Simulation summary

[optB86b-vdW] bilayer PtS2 (antiparallel, midway between AbC AcB and AbC BaC), atomic planes listed from the bottom, A/B/C for anions and a/b/c for cations (remark: not checked against measurements; sensitive to the choice of valence shells): energy referenced to the AbC AcB stacking order = 24.70 meV per unit cell, interlayer distance between facing atomic planes = 2.953 Å